{"formula": "a C dangling bond (backed by three C, a C on a Si site of the top layer) with added Cl near the interface of SiO2 on the polar faces of 4H-SiC (model 4)", "case": "1.1 Å into the 4H-SiC from interface 1, the Si face, (0001), of 4H-SiC against SiO2", "xc": "hybrid DFT (HSE06)", "remark": "one site in one model; shallow levels aren't counted; a lower structure may be missing", "stable charge across the gap of 4H-SiC [e]": 0.00}